Calculated properties

Compound, Symmetry, Case, Functional, Result
PdPtGeSi, Pmn21, -, DFT-PBE, electronic density of states near the Fermi level (within about 0.4 eV) 0.258 states/eV per atom
GeSi3C3Sn, P3m1, "aluminum replacing germanium, 1 out of 4", DFT-PBEsol, substitution energy 0.04 eV